* fcc Rh(100) with one adsorbed Al atom per cell, 116 Å² surface cell: r2SCAN + Boltzmann transport (remark: this method missed its lab check) diffuse scattering fraction 1 - p (0 for specular scattering) 0.484, slope of film resistivity versus inverse thickness per surface, thick-film limit 3.22 μΩ cm nm, defect cross-section for diffuse scattering 8.7 Å², increase in ρt over the clean surface, normalized to 1 defect per nm² 0.58 μΩ cm nm
* hcp Ru (0001) facet carrying one Ta adatom per cell, slab supercell with a 101 Å² surface area per side: r2SCAN + Boltzmann transport (remark: this method missed its lab check) diffuse scattering fraction 1 - p (0 for specular scattering) 0.493, slope of film resistivity versus inverse thickness per surface, thick-film limit 3.53 μΩ cm nm, defect cross-section for diffuse scattering 46.4 Å², increase in ρt over the clean surface, normalized to 1 defect per nm² 3.32 μΩ cm nm